Simulation summary

[PBEsol] In3GaSb4 (R3m), neutral In-on-Sb antisite (site 4 of 4), 32-atom cell: density of states within about 0.4 eV of the Fermi level = 0.174 states/eV per atom
[PBEsol] (100) CsCNS surface (Pnma, orthorhombic), film thickness 15.9 Å: theoretical smallest direct gap = 4.302 eV
[PBEsol] NiBr2, substitutional Te impurity at the Br site in a sheet, 1 in every 24 substituted: substitution energy = 1.47 eV
[rev-vdW-DF2] SnCdSSe (R3m, rhombohedral), two-dimensional crystal, 4L (remark: doubtful): work function = 4.42 eV